Simulation summary

AlN(10-10), with one NH2 on each top Al and one H on each top N, W atom (in F5W; bonded to 5 F, and to N of the surface) of the adsorbed product of the step N-H* + WF6 → N-WF5* + HF, coverage 1.08 per nm² by r2SCAN+rVV10 (remark: the product may have lower forms) → shortest W–F bond length 1.86 Å, largest bonded W–F distance 1.98 Å, adsorbate–substrate bond distance d(W–N) 1.77 Å, height h above the top non-H atom of the adsorbate-free slab 1.5 Å
gas-phase reaction Co(acac)(cod) → Co(cod) + acac, acac: acetylacetonato, cod: 1,5-cyclooctadiene by PBE0-D3(BJ) (remark: not checked against measurements; a ground state's spin is unsure) → bond dissociation energy at 298 K (as an enthalpy) 412.3 kJ mol⁻¹, entropy of reaction at 298 K and 1 bar 187 J/(mol K)
second transition state in the aqueous cleavage of the Si-N bond of Si(OPO(OH)2)(OH)2-NHSiH3 (a cluster model of nitride in phosphoric acid) by acid hydrolysis with H3O⁺, 3 further explicit waters, etchant at 1 mol/L, associative path; at this point: H transfer by B3LYP-D4/C-PCM → Si–N_LG distance (LG: leaving group) 1.960 Å, imag. freq. (abs. value) 628 cm⁻¹
the second transition state in the aqueous cleavage of the Si-H bond of Si(GeH3)(SiH3)(OH)-H (a cluster model of SiGe) by OH⁻, 3 further explicit waters, etchant at 1 mol/L, associative path; at this point: Si-H breaks and 2 H transfers by B3LYP-D4/C-PCM → Si–H_LG distance (LG: leaving group) 2.749 Å, imag. freq. (abs. value) 929 cm⁻¹